Simulation summary

* β-Si<sub>3</sub>N<sub>4</sub>(0001) (NH<sub>2</sub>: 6.0 nm⁻², NH: 6.0 nm⁻²), band of the Si-N stretch of NH2 bonded to Hf and Si (one mode per cell) at the reacting site after the step N-H* + Hf(NMe2)4 → N-Hf(NMe2)3* + HNMe2, 1.5 nm² cell: r2SCAN+rVV10 (remark: such values missed their lab check in r2SCAN+rVV10; the product may have lower forms) harmonic wavenumber 792 cm-1, harmonic wavenumber with D in place of H 770 cm-1
* monoclinic zirconium dioxide (space group P2<sub>1</sub>/c, monoclinic), Zr-site In, charge 0, spin 1/2, about C1 symmetry: r2SCAN on HSE06 geometries (remark: a lower, rearranged state exists) net spin on all the In atoms 0.00 electrons, net spin on all the O atoms 1.04 electrons, net spin on all the Zr atoms -0.04 electrons
* S-substituted Si<sub>3</sub>Ge (P-4m2, 2.08% of Si atoms replaced, dopant density 7.5×10²⁰ cm⁻³), ordered alloy, periodic array of neutral dopants, site beside 2 Si and 2 Ge, at the undoped r2SCAN lattice, site symmetry mm2, no spin-orbit coupling: TASK on r2SCAN geometries (remark: not checked against measurements) calculated band gap of the undoped host 0.757 eV
* polar orthorhombic (Pca21) ZrO<sub>2</sub> with Sn on 6.25% of the cation sites, (111) film at -2% biaxial strain, one quasi-random Zr30Sn2O64 cell, single domain, axis 1 the long one and 3 along the polarization as counted from fluorite: r2SCAN+rVV10 clamped-ion piezoelectric constant e33 0.64 C/m², internal-strain part of the piezoelectric constant e33 -2.96 C/m², clamped-ion elastic constant C33 440 GPa
* the gas-phase protolysis TaHCl4 + H2 → TaH2Cl3 + HCl: CCSD(T)//ωB97X-D3(BJ) (remark: the same calculation in ωB97M-V missed its lab check on transition metals' reaction enthalpies) reaction enthalpy at 298 K 133.1 kJ/mol
* HI on the dmpd-covered Ru(0001) surface (1.3 dmpd nm⁻²), 1.59 nm² cell, dmpd: 2,4-dimethylpentadienyl: rev-vdW-DF2 (remark: an adsorbed state may be short-lived) shortest bond from adsorbate I to surface Ru 2.71 Å, I-H bond length within the adsorbate 1.75 Å
* β-Ga2O3 (C2/m) with P on 8.33% of the Ga sites (3.2×10²¹ cm⁻³), periodic array of neutral dopants, site beside 4 O, at the undoped r2SCAN lattice, site symmetry m, no spin-orbit coupling: r2SCAN (remark: not checked against measurements; another form is close in energy, and other methods may prefer it) calculated mean energy of the lowest impurity band in the gap (above the valence band edge) 0.06 eV, calculated bottom of the lowest impurity band in the gap (above the valence band edge) -0.01 eV, calculated top of the lowest impurity band in the gap (above the valence band edge) 0.10 eV, filling of the lowest impurity band in the gap 100 %, share on P of the lowest impurity band in the gap 1 %, share on P's neighbors of the lowest impurity band in the gap 53 %
* amorphous phase of In-Ga-Zn-O with 1:1:4 cation stoichiometry, O atom (bonded to 1 Ga and 2 Zn; 2.65 Å from the defect) at an O vacancy holding two H (charge 0; as two H on metals; the missing O was bonded to 2 In and 2 Zn; nearest metals In at 2.0 Å, Zn at 2.1 Å, Zn at 2.2 Å, In at 2.9 Å and Ga at 3.1 Å): r2SCAN (remark: not checked against measurements; a learned potential made the glass; with the core hole its sign may differ) initial-state O 1s binding-energy shift (relative to its element's mean in the defect-free film) -0.11 eV, initial-state O 1s binding-energy shift (relative to the same atom without the defect) 0.12 eV
* aluminum nitride (AlN), Al-site Hf, net spin 0 μB at charge +1 and 1 μB at charge 0: r2SCAN (remark: such barriers missed their lab check, and real ones can be far lower) classical capture barrier from the configuration-coordinate curves (electron capture at charge +1) 0.03 eV, Marcus capture barrier (electron capture at charge +1) 0.04 eV
* amorphous SiO<sub>2</sub> surface model (OH coverage = 4.1 nm⁻²), band of the C-C stretch of CH2 bonded to C and Si (mixed with the C-C stretch of CH3 bonded to C; one mode per cell) at the reacting site after the step O-H* + Si(nPr)Cl3 → O-Si(nPr)Cl2* + HCl, 1.5 nm² cell: PBEsol (remark: not checked against measurements; one small patch, and a learned potential made the glass; the product may have lower forms; rough, from few k-points) infrared intensity (per cell, summed over both in-plane directions) 10 km/mol
* wurtzite ZnO (space group P63mc), Ag on Zn's site next to Na on Zn's site, charge -1, spin 1/2, about Cs symmetry, nucleus: Zn with 4 O at 1.92 to 1.97 Å, 3.27 Å from the atom with the most spin, mean of 2 alike: HSE06 (remark: sensitive to the k-mesh; the isotropic part lacks core polarization) isotropic ⁶⁷Zn hyperfine coupling a -7.13 MHz, axial ⁶⁷Zn hyperfine coupling b (A∥ = a + 2b) -0.72 MHz
* pristine TiN(100), Cl atom (bonded to Ti of the surface) of the adsorbed product of the step AlCl3 → AlCl2* + Cl*, coverage 0.86 per nm²: PBEsol ΔSCF on r2SCAN+rVV10 geometries (remark: not checked against measurements; the product may have lower forms) core-level Cl 2p3/2 binding-energy shift (relative to Cl bonded to Al in gaseous AlCl3, after adding the adsorbate-free surface's work function) -5.59 eV
* the reaction CO2* → CO* + O* on Si-terminated Mo3Si(110) precovered with 3.0 CO per nm², 1.35 nm² cell: RPBE//rev-vdW-DF2 reverse activation barrier from the separately adsorbed products 1.44 eV, energy of the transition state less that on the clean surface, both relative to the gas 0.01 eV
* amorphous In-Zn oxide (In:Zn = 5:1), O atom (bonded to 3 In and 1 Zn; to 4 In without the defect; 3.13 Å from the defect) at an O vacancy holding two H (charge 0; as two H on metals; the missing O was bonded to 3 In; nearest metals In at 1.8 Å, In at 2.2 Å, In at 2.3 Å, In at 3.1 Å and In at 3.3 Å): r2SCAN (remark: not checked against measurements; a learned potential made the glass; includes a lasting rearrangement of the glass; with the core hole its sign may differ) initial-state O 1s binding-energy shift (relative to its element's mean in the defect-free film) 0.24 eV, initial-state O 1s binding-energy shift (relative to the same atom without the defect) -0.05 eV
* H-containing amorphous SiBCN (8 at.% H, simulated as Si<sub>28</sub>B<sub>24</sub>N<sub>54</sub>C<sub>8</sub>H<sub>10</sub>), one NO molecule, at one cell's bottleneck, in a ring of 5 Si, 2 B and 7 N atoms, centred 1.27 Å from the nearest atom of the undisturbed glass, closest contact N to H 2.08 Å: r2SCAN+rVV10 (remark: the glass is a bond-switching model; the search can miss sites where the gas takes an electron or reacts; for the intact gas, which may also react with the glass) length of the hop over the barrier 6.2 Å, largest net move of an atom of the glass in the hop over the barrier 0.1 Å
* a-In-Zn-O (cation ratio In:Zn = 1:5), In atom (neighbours O at 2.11, 2.12, 2.12, 2.22 and 2.25 Å; nearest metal Zn at 3.07 Å; 3.85 Å from the defect) at an O vacancy holding one H (charge 0; as H on metal; the missing O was bonded to 1 In and 3 Zn; nearest metals Zn at 1.7 Å, Zn at 2.0 Å, Zn at 2.2 Å, In at 2.7 Å and Zn at 3.2 Å): HSE06 on r2SCAN geometries (remark: not checked against measurements; a learned potential made the glass; this method's Ga and In couplings were 30 to 70% too small in two measured radicals; the isotropic part lacks core polarization) isotropic ¹¹⁵In hyperfine coupling 52.7 MHz, principal ¹¹⁵In hyperfine value (smallest in size) 48.9 MHz, principal ¹¹⁵In hyperfine value (middle in size) 49.1 MHz, principal ¹¹⁵In hyperfine value (largest in size) 60.0 MHz
* HfZrO4 (space group Pc), F on O's site next to Ti on Hf's site, polar orthorhombic phase, Hf and Zr in alternate (001) planes, charge -1, spin 1, on the O site with 2 Hf and 1 Zr at a mean 2.11 Å, about C1 symmetry, nucleus: Ti with 6 O at 2.16 to 2.40 Å and 1 F at 2.19 Å, part of the defect and with the most spin: PBEsol on HSE06 geometries net spin on the atom (in its Voronoi cell) 1.418 electrons
* OsAl (space group Pm-3m, cubic), vacancy-assisted Si migration, on Al's site, paired with a vacancy of Al, rich limits set by the pure elements or spontaneous vacancies, ignoring other compounds: optB86b-vdW on r2SCAN geometries (remark: the same calculation in r2SCAN missed its lab check; an upper bound; diffusion in real samples may be far faster) activation energy of diffusion with equilibrium vacancies (Os-rich) 5.69 eV, activation energy of diffusion with equilibrium vacancies (Al-rich) 6.43 eV
* bare Mo(110), C atom (bonded to H and 2 C, and to Mo of the surface; C-C 1.43 to 1.45 Å, C-surface Mo 2.20 Å; one of 2 alike) of intact adsorbed pyridine, coverage 0.89 per nm²: PBEsol ΔSCF on r2SCAN+rVV10 geometries (remark: not checked against measurements) core-level C 1s binding-energy shift (relative to C bonded to H and 2 C in gaseous pyridine, the lower in binding energy of 2 such, after adding the adsorbate-free surface's work function) -1.98 eV
* amorphous phase of In-Ga-Zn-O with 1:4:1 cation stoichiometry, Ga atom (bonded to 4 O; 3.19 Å from the defect) at an O vacancy (charge 0; the missing O was bonded to 1 In and 3 Ga; nearest metals Ga at 1.5 Å, Ga at 2.0 Å, Ga at 2.4 Å, In at 2.5 Å and Ga at 3.2 Å): r2SCAN (remark: such values missed their lab check; a learned potential made the glass) quadrupole coupling C_Q of ⁷¹Ga 16.6 MHz, field-gradient asymmetry η 0.81
* wurtzite GaN (space group P63mc), Mg on Ga's site next to Si on Ga's site, charge 0, C1 symmetry, local vibrational mode: the 2nd highest of 9, mainly a stretch of N-Si: HSE06 at r2SCAN's lattice (remark: may lie within the host's longitudinal optical band) harmonic wavenumber 780 cm-1
* amorphous Si2N2O, reaction Si-N + CH3OH → Si-OCH3 + H-N of one molecule with one Si-N bond, at one 1.69 Å bond picked as typical, with the attacked Si bonded to 1 O and 3 N, and the leaving N to 3 Si at angles of 90° and 156° to the bond, at the transition state: r2SCAN+rVV10 (remark: a learned potential made the glass; the attacked bond doesn't fully break) Bader charge of the attacked Si 3.14 e, Bader charge of the leaving N -2.18 e, Bader charge of the molecule's O -1.28 e, Bader charge of the transferred H 0.53 e
* clean Si(001)-2x1, reaction PH3(g) → PH2* + H* (dissociative adsorption) at neighbouring atoms of two dimers in one row (bare Ge and bare Ge), 2.36 nm² cell: rev-vdW-DF2//r2SCAN+rVV10 (remark: r2SCAN+rVV10 missed its lab check on barriers; a state with two lone dangling bonds may have a lower, spin-polarized form) transition-state energy (relative to the separated reactants) -0.25 eV, reverse barrier 0.79 eV
* bare Pt(111), ordered monolayer of the carboxylic acid C13H26O2 (R-COOH → RCOO* + ½ H2, R = dodecyl), 5 molecules per nm², 1 per cell: rev-vdW-DF2 (remark: this kind of calculation missed its lab check) monolayer thickness (from the uncoated surface's top atom to the molecules', not counting H) 15.7 Å
* intermediate in the aqueous cleavage of the Si-H bond of Si(SiH3)2(OH)-H (a cluster model of silicon) by HF2⁻ with NH4⁺, 3 further explicit waters, etchant at 1 mol/L, its parts already together, associative path; at this point: adduct: B3LYP-D4/C-PCM Si-H distance (bond to the leaving group) 1.483 Å, Si-F distance (new bond) 1.823 Å, angle between the new bond and the bond to the leaving group 89 degrees
* monoclinic hafnia (space group P2<sub>1</sub>/c, monoclinic), In–H complex (In<sub>Hf</sub>–H<sub>i</sub>), charge +1, spin 1/2, about C1 symmetry, nucleus: Hf with 7 O at 2.07 to 2.20 Å, 2.07 Å from the atom with the most spin: PBEsol on HSE06 geometries (remark: the isotropic part lacks core polarization) isotropic ¹⁷⁷Hf hyperfine coupling a -17.4 MHz, axial ¹⁷⁷Hf hyperfine coupling b (A∥ = a + 2b) 0.50 MHz
* a-Ga-Zn-O (cation ratio Ga:Zn = 1:2), O atom (bonded to 1 Ga and 2 Zn; 3.44 Å from the defect) at an O vacancy with one H 3.9 Å away (charge -1; as H on metal; the missing O was bonded to 4 Zn; the metals nearest to the vacant site are Zn at 1.6 Å, Zn at 1.8 Å, Zn at 1.9 Å, Zn at 2.1 Å and Zn at 2.9 Å): r2SCAN (remark: not checked against measurements; a learned potential made the glass; it may ionize in a larger cell; metals trap two of the electrons, and in HSE06 such forms are almost never as stable as charge +1; without the cell's charged background, about 0.2 eV higher per unit of positive charge; with the core hole its sign may differ) initial-state O 1s binding-energy shift (relative to its element's mean in the defect-free film) -0.66 eV, initial-state O 1s binding-energy shift (relative to the same atom without the defect) -0.19 eV
* clean rutile TiO<sub>2</sub>(110) surface, ligand transfer O* + BBr3 → O-BBr2* + Br*, which hands Br to a top Ti atom (originally bonded to 5 O), 1.15 nm² cell: r2SCAN+rVV10 (remark: sensitive to the slab's thickness) length of the new Br-Ti bond in the product 2.37 Å, length of the new B-O bond in the product 1.32 Å
* bare (0001)-oriented cobalt surface, S atom (bonded to H and C, and to 2 Co of the surface) of intact adsorbed PhSH, coverage 1.19 per nm²: r2SCAN on r2SCAN+rVV10 geometries (remark: at best metastable, as a reacted form is lower) Bader charge of S (ground state) -0.07 e, Bader charge of S (with the core hole, counting its charge) -0.24 e, adsorbate's gain of Bader electrons with the core hole (which overstates the charge transfer) 0.85
* rocksalt-structured AlN with 8.33% of its cation sites taken by In and 8.33% by Y, stress-free, one quasi-random Al40In4Y4N48 cell: r2SCAN+rVV10 (remark: not checked against measurements) lattice constant a 4.193 Å
* vacancy-compensated Lu-doped Pca2₁ ZrO<sub>2</sub>, Lu on 6.25% of cation sites and vacancies on 1.56% of O sites, clamped to the polar phase's (111) plane at +2% biaxial strain, in its own lowest orientation, one quasi-random Zr30Lu2O63 cell: PBEsol (remark: not checked against measurements) shortest edge of the pseudocubic cell 5.101 Å, middle edge of the pseudocubic cell 5.127 Å, longest edge of the pseudocubic cell 5.299 Å
* atomic N adsorbed on graphite(0001), coverage 0.77 per nm²: r2SCAN+rVV10 shortest bond from adsorbate N to surface C 1.46 Å